Computed values

A neutral vacant Y site in trigonal InYAl$_{2}$N$_{4}$ (P3m1) (biaxial ε$_{∥}$ = +3%, (0001) plane in the ordered lattice's basis, cell size 32 atoms) was studied in PBEsol, where its largest atomic spin magnetic moment equals 0.506 μ_B.

Si on the Ge site in monoclinic Ni$_{5}$Al$_{2}$Ge (C2/m) (site fraction 1/4) was studied in r2SCAN+rVV10, where its density of states N(E) averaged over approximately E$_{F}$ ± 0.4 eV equals 0.553 states/eV per atom.

Within LDA, In on the Cd site in tetragonal CdSnZn$_{2}$Te$_{4}$ (I$\bar{4}$) (site fraction 1/4) (remark: doubtful: it includes the strain energy of another functional's geometry) is found to have an energy of substitution of 0.52 eV.

Within r2SCAN+SOC, Ge substituting for Al (7-fold site) in YPd4Al3 (R-3m) (1 in 12) is found to have a density of states N(E) averaged over approximately E$_{F}$ ± 0.4 eV of 0.387 states/eV per atom.